DFT results

At the HSE06 level, the (Bi_Ge–S_Ge) defect complex in diamond-cubic Ge in Fd-3m, #227 (most stable geometry for each charge state) (remark: a charge isn't stable at this strain) shows a (+1/-1) charge transition level above the VBM at +1% strain under uniaxial stress along [110], most favorable defect orientation of 0.629 eV.